First-principles data

Calculations on an O atom (bonded to 1 In, 1 Ga and 2 Zn; to 1 In and 3 Zn without the defect; 3.56 Å from the defect) at interstitial H (charge -1; as a hydroxyl; nearest metals Zn at 2.4 Å, Zn at 2.6 Å, In at 2.8 Å, Zn at 3.2 Å and In at 3.3 Å) in amorphous InGaZnO4 of low density (5.53 g/cm³) with r2SCAN meta-GGA (remark: not checked against measurements; a learned potential made the glass; metals trap two of the electrons, and in HSE06 such forms are almost never as stable as charge +1; without the cell's charged background, about 0.2 eV higher per unit of positive charge; with the core hole its sign may differ) yield an O 1s binding energy shift in the initial-state approximation, relative to the O mean in the pristine film of 0.21 eV and an initial-state O 1s core-level binding energy shift relative to the same atom in the defect-free structure of 0.18 eV.